CSi4 (space group C2/m), (110) surface plane, 4.8 Å thick by GGA-PBE -> WF 4.64 eV
cobalt palladium nickel silicide CoPdNiSi6 (space group Imm2), (100) surface plane, 3.8 Å thick by r²SCAN -> WF 4.60 eV
titanium tin selenide TiSnSe4 (space group C2/m), free-standing 2D crystal, 3 ML by DFT-LDA -> WF 5.92 eV
Fe2Co4Ni, (100) film, about 10 Å thick (on the ordered crystal's own axes), with Mn for the outermost Co by r²SCAN -> WF 4.19 eV
molybdenum(IV) telluride, free-standing 2D crystal by r²SCAN -> WF 4.58 eV
WC-type NbN (space group P-6m2), (11-20) surface, 8.8 Å film by GGA-PBE -> WF 4.05 eV [measured: NbN (phase not stated): work function = 3.92 eV]
zirconium(III) nitride, (10-10) slab, ≈8 Å thick, N → P substitution at the outermost N sites by GGA-PBE -> WF 4.84 eV
copper diselenide (space group Pnnm), (010) surface plane, 12.5 Å thick by GGA-PBE -> WF 5.11 eV
hafnium titanium nitride HfTiN2 (space group P4/mmm), (110) surface plane, 6.5 Å thick by DFT-LDA -> WF 2.75 eV
AlB2-type CaGa2, (11-20) surface plane, 10.8 Å thick by GGA-PBE -> WF 3.97 eV
orthorhombic cobalt ditelluride (space group Pnnm), (010) surface plane, 9.4 Å thick by GGA-PBE -> WF 4.76 eV
vanadium(IV) oxide(B), (001) surface plane, 6.2 Å thick by GGA-PBE -> WF 4.37 eV [measured: VO2 (P21/c): work function = 4.81 eV]